Calculated properties

| Formula | Space group | System | Method | Electron affinity [eV] |
|---|---|---|---|---|
| Cu4Mo5O17(1-10) surface | #2 | top layer O, then Cu, O and 2 O, from the bulk band edges | HSE | 4.76 |
| Cu2WO4 | P-1 | (01-1) surface, ending in half a plane of Cu over O, from the bulk band edges | r²SCAN | 4.27 |
| Ca2TiO4(100) surface | #62 | top layer Ca, then 2 O, from the bulk band edges | r²SCAN | -0.04 |
| YAg3P2S8(001) surface | #15 | top layer P, then 2 S and S, from the bulk band edges | HSE | 3.00 |
| vanadium tetraphosphide(001) surface | #15 | top layer 2 P, then V, from the bulk band edges | HSE | 4.63 |
| LaY7O12 | I212121 | (111) surface, ending in 3 O over 3 O and 3 O, from the bulk band edges | r²SCAN | 1.50 |
| Cu3PSe3S(001) surface | #8 | top layer half a layer of Cu, then Se, from the bulk band edges | r²SCAN | 4.26 |
| CeB2O4Cl(010) surface | #2 | top layer Cl, then Ce, O and O, from the bulk band edges | HSE | 2.44 |
| YAM(001) surface | #14 | top layer O, then O and Y, from the bulk band edges | HSE | 1.14 |
| chalcopyrite BeGeP2(101) surface | - | top layer half a layer of P, then Be, from the bulk band edges | HSE | 3.67 |
| Sr6Y2Al4O15 | C2 | (001) surface, ending in Sr over O, from the bulk band edges | r²SCAN | -0.01 |
| SrPdF4 | I4/mcm | (112) surface, ending in F over 2 F, from the bulk band edges | r²SCAN | 5.14 |
| Na2OsO4 | P-62m | (21-30) surface, ending in O over Na (out of NaOs), O, O (out of NaO2), NaOs and O, from the bulk band edges | r²SCAN | 4.07 |
| zirconium triselenide(130) surface | #63 | top layer Se, then Se and ZrSe, from the bulk band edges | r2SCAN+rVV10 | 4.88 |
| ZrP2S8(101) surface | #118 | top layer half a layer of S, then S, from the bulk band edges | r2SCAN+rVV10 | 4.52 |
| silver tetraiodozincate(110) surface | #31 | top layer Zn, then I, from the bulk band edges | HSE | 3.32 |
| K2NaGaP2(101) surface | #72 | top layer P, then K2NaGa, from the bulk band edges | HSE | 1.51 |
| Sr2Pt3O8(20-25) surface | #166 | top layer Sr, then 4 O, from the bulk band edges | r²SCAN | 3.38 |
| Ca2MnVO6(010) surface | #11 | top layer Ca2O2, then 2 O, from the bulk band edges | HSE | 1.73 |
| BiCo2BP2O10(100) surface | #11 | top layer B (out of BO2), then 2 O, 2 O (out of BO2) and O, from the bulk band edges | r2SCAN+U | 3.06 |
| α-Zr2N2S(0001) surface | - | top layer half a layer of S, then Zr, from the bulk band edges | HSE | 5.27 |
| Pb(AsF6)F(101) surface | #2 | top layer F, then Pb and F, from the bulk band edges | HSE | 2.89 |
| CsZn2HP2O8 | Cmce | (010) surface, ending in half a plane of CsH over O, from the bulk band edges | HSE | 0.70 |
| ZrCuSiAs-type LaMnAsO(100) surface | #129 | top layer LaMnAsO, then LaMnAsO, from the bulk band edges | r²SCAN | 2.62 |